First-principles data

Crystal, Symmetry, System, Method, Remark, Result, lab value
cubic aluminum monophosphide, -, -1% uniaxial strain along [001], DFT (PBEsol), -, "orientationally averaged effective hole mass (harmonic average) 0.346 m_0; energy relative to the unstrained structure 0.535 meV atom⁻¹; σ (uniaxial, tension positive) -0.805 GPa", -
Li3Sb (trilithium antimonide), Fm-3m, -, DFT (PBE), -, orientationally averaged effective hole mass (harmonic average) 0.277 m_0, -
Al2PAs, P-4m2, -1% biaxial strain in the (001) plane, PBE+D3(BJ), -, orientationally averaged effective hole mass (harmonic average) 0.293 m_0; energy relative to the unstrained structure 1.640 meV atom⁻¹; ⟨σ∥⟩ (tension positive) -1.224 GPa, -
KLaTe2, R-3m, -, PBEsol+D3(BJ), -, orientationally averaged effective hole mass (harmonic average) 0.470 m_0, -
zinc-blende GaP, F-43m, +0.75% biaxial strain in the (001) plane, PBE+rVV10L, -, orientationally averaged effective hole mass (harmonic average) 0.195 m_0; energy relative to the unstrained structure 0.855 meV atom⁻¹; ⟨σ∥⟩ (tension positive) 0.983 GPa, unstrained GaP (F-43m): hole mass = 0.67 m_e (300 K)
ZrTiNi2Sn2, P-4m2, -, LAK, -, orientationally averaged effective hole mass (harmonic average) 0.708 m_0, -
HfNiSi, F-43m, -, r2SCAN meta-GGA, -, orientationally averaged effective hole mass (harmonic average) 0.626 m_0; VRH shear modulus G 97.71 GPa; Hill-averaged Young's modulus 245.3 GPa; C11 297.7 GPa; C12 101.9 GPa, -
B2NP, P3m1, -, DFT (PBE), -, orientationally averaged effective hole mass (harmonic average) 0.330 m_0, -
BeZnSe2, R3m, +0.5% biaxial strain in the (0001) plane, DFT (PBE), -, orientationally averaged effective hole mass (harmonic average) 0.338 m_0, -
NaNCO, R3m, at 5 GPa, DFT (PBEsol), -, orientationally averaged effective hole mass (harmonic average) 2.026 m_0; C11 58.13 GPa; C12 35.10 GPa; C13 47.61 GPa; C33 153.5 GPa, -
antifluorite dilithium telluride, -, "+2.4% uniaxial strain along [111], other dimensions held", DFT (PBEsol), -, "orientationally averaged effective hole mass (harmonic average) 0.458 m_0; energy relative to the unstrained structure 2.174 meV atom⁻¹; σ (uniaxial, tension positive) 1.270 GPa", -
ordered AlAs0.5Sb0.5, P-4m2, +0.75% biaxial strain in the (001) plane, DFT (PBE), -, orientationally averaged effective hole mass (harmonic average) 0.196 m_0, -
Tl2CdCl4, I4/mmm, -, rSCAN, doubtful, orientationally averaged effective hole mass (harmonic average) 0.775 m_0, -
Tl2SiF6 (thallium fluorosilicate), Fm-3m, -, DFT (PBE), -, orientationally averaged effective hole mass (harmonic average) 1.220 m_0, -
c-boron nitride, -, +1% biaxial strain in the (110) plane, PBE+D3, -, orientationally averaged effective hole mass (harmonic average) 0.523 m_0; energy relative to the unstrained structure 3.483 meV atom⁻¹; ⟨σ∥⟩ (tension positive) 9.748 GPa, -
ZnSiN2 (zinc silicon nitride), P3m1, -1% biaxial strain in the (10-10) plane, DFT (PBEsol), -, orientationally averaged effective hole mass (harmonic average) 0.647 m_0; VRH shear modulus G 94.33 GPa; Hill-averaged Young's modulus 244.4 GPa; energy relative to the unstrained structure 2.880 meV atom⁻¹; ⟨σ∥⟩ (tension positive) -3.941 GPa, -
T2-MgAl2C2, P-3m1, +1% uniaxial strain along [11-20], DFT (PBEsol), doubtful, orientationally averaged effective hole mass (harmonic average) 0.615 m_0, -
Li2Se (dilithium selenide), Fm-3m, on the lattice of Li2S, r2SCAN meta-GGA, -, orientationally averaged effective hole mass (harmonic average) 0.560 m_0, -
hexagonal lanthanum sesquioxide, P-3m1, -3.6% uniaxial strain along [0001], DFT-LDA, -, orientationally averaged effective hole mass (harmonic average) 1.653 m_0, -
ZnO (zinc monoxide), -, "+3.6% biaxial strain in the (0001) plane, other dimensions held", DFT (PBEsol), -, orientationally averaged effective hole mass (harmonic average) 0.365 m_0; ⟨σ∥⟩ (tension positive) 10.29 GPa, "unstrained ZnO (wurtzite, P63mc): hole mass = 0.59 m_e (single value)"
In2AlPAs2, I-4m2, -, DFT (PBE), -, orientationally averaged effective hole mass (harmonic average) 0.080 m_0, -
defect chalcopyrite ZnGa2Te4, I-4, -, r2SCAN meta-GGA, -, orientationally averaged effective hole mass (harmonic average) 0.233 m_0, -
CaZn2P2, P-3m1, -2% uniaxial strain along [0001], BLYP, -, "orientationally averaged effective hole mass (harmonic average) 0.254 m_0; energy relative to the unstrained structure 2.921 meV atom⁻¹; σ (uniaxial, tension positive) -2.211 GPa", -
ordered Sn0.375Si0.625, P-4m2, -, DFT-LDA, doubtful: the gap is so narrow that the bands may be inverted, orientationally averaged effective hole mass (harmonic average) 0.148 m_0, -
BaCuSF (barium copper sulfide fluoride), P4/nmm, -, LDA+U, doubtful, orientationally averaged effective hole mass (harmonic average) 0.805 m_0, -
MgCdSe2, P3m1, on the lattice of MgZnSe2, DFT (PBEsol), -, orientationally averaged effective hole mass (harmonic average) 0.361 m_0, -
ordered GeS0.5Te0.5, R3m, +1% biaxial strain in the (0001) plane, rev-vdW-DF2, doubtful, orientationally averaged effective hole mass (harmonic average) 0.161 m_0, -
ordered CdTe0.5S0.5, Cm, -, DFT (PBE), -, orientationally averaged effective hole mass (harmonic average) 0.188 m_0; ΔE_mix vs. P63mc CdS and P63mc CdTe 39.56 meV atom⁻¹, -
GaAl2P2N, I-4m2, -, rSCAN, -, orientationally averaged effective hole mass (harmonic average) 0.326 m_0, -
matlockite (PbFCl), P4/nmm, -, GLLB-SC, -, orientationally averaged effective hole mass (harmonic average) 1.094 m_0, -
β-potassium bismuth disulfide, -, -, DFT (PBE), doubtful, orientationally averaged effective hole mass (harmonic average) 1.685 m_0, -
InAlPAs, Pmm2, -0.5% biaxial strain in the (001) plane, PBEsol+D3(BJ), -, orientationally averaged effective hole mass (harmonic average) 0.175 m_0, -